Formula; Symmetry; System; Theory; Remark; Result
clean m-HfO2(-111); -; reaction Hf(CF3COO)* + CF3COOH(g) → Hf(CF3COO)2* + H* (on O) at a top Hf atom (originally bonded to 6 O), simulation cell with a 1.31 nm² cross-section parallel to the surface; HSE06-D3(BJ)//r2SCAN+rVV10; "not checked against measurements; a state may be metastable"; reaction energy of ligand uptake -1.89 eV
MoP (molybdenum phosphide); P-6m2; suspended (0001)-oriented film, 0.8 nm in thickness,, 5 atomic layers thick, Mo-terminated top and bottom, top side covered with 5.5 ordered O adatoms per nm², current in the [1-100] direction at 300 K; r2SCAN; not checked against measurements; "Sharvin conductance per unit width with E_F shifted by -0.2 eV 7.65 G₀/nm; Sharvin conductance per unit width with E_F shifted by -0.1 eV 7.88 G₀/nm; Sharvin conductance per unit width with E_F shifted by +0.1 eV 4.41 G₀/nm; Sharvin conductance per unit width with E_F shifted by +0.2 eV 4.39 G₀/nm"